N2 S2 Si1 V2 [P-6m2, #187] by LAK -> formation energy from the elements -0.9 eV/atom
Ge1 Pd3 [Fm-3m, #225] by SCAN+rVV10 -> DOS within ~0.2 eV of EF 0.436 states/eV per atom, average electron speed at the Fermi level 7.838 10⁵ m/s
Al1 Na1 Se2 [P-3m1, #164] by PBEsol -> density 4.146 g cm⁻³, average nearest-neighbor distance 2.673 Å, a 3.727 Å, unit-cell parameter c 6.922 Å, average of the 3 shortest interatomic distances from the Se site 2.574 Å
TiNi6As [P4/mmm] by MACE-MPA-0 (machine-learned potential) -> lowest ω_opt(Γ) (< 0 if imaginary) 112.4 cm-1
Nb2Ti3V4 [P-3m1] by HISS -> theoretical band gap 0.0 eV
Cr1 Ni6 W1 [Pmm2, #25], uniaxial strain ε = +2% along [010] by PBEsol -> a 4.091 Å, b lattice parameter 5.046 Å, unit-cell parameter c 4.319 Å, density 10.95 g cm⁻³, average nearest-neighbor distance 2.470 Å, shortest bond length from Cr to its first coordination sphere 2.466 Å
Lu2 O2 Sc1 [I4/mmm, #139], same cell size and shape as Lu2BiO2 by SOGGA -> DOS within ~0.2 eV of EF 1.159 states/eV per atom
B2 Ga1 In1 N4 [I-42m, #121] by PBEsol -> bulk modulus 239 GPa
TaIr3 [I4/mmm] by r²SCAN -> density 21.16 g cm⁻³, average nearest-neighbor distance 2.745 Å, a 3.902 Å, unit-cell parameter c 15.62 Å, shortest Ir nearest-neighbor distance 2.743 Å; vs measured: TaIr3 (Pm-3m): density = 20.6 g/cm³ (approximate)
Ag1 Na2 S6 Tl3 [C2/m, #12] by sX-LDA -> theoretical band gap 0.9 eV
Ag1 Co3 Sn3 [Cm, #8] by PET-OMat-S (machine-learned potential) -> mean atomic volume 17 A^3/atom
AuAlSe2 [I-42d], on the lattice of AgAlSe2 by PBEsol -> theoretical band gap 0.0 eV
Heusler TaCo2Al, (110) plane strained biaxially by +1% by OFR2 -> mean atomic volume 13 A^3/atom
Cr1 Pt6 V1 [P4/mmm, #123] by MACE-MPA-0 (machine-learned potential) -> formation energy from the elements -0.4 eV/atom
Cu5Zn4In [P4/mmm], +0.8% uniaxial strain along [110] by PBEsol -> DOS within ~0.2 eV of EF 0.232 states/eV per atom, strain energy 0.375 meV atom⁻¹, stress along the uniaxial loading direction (positive for tension) 0.727 GPa
Co1 Cu1 Nb1 Rh1 [F-43m, #216] by PBEsol -> formation energy from the elements -0.2 eV/atom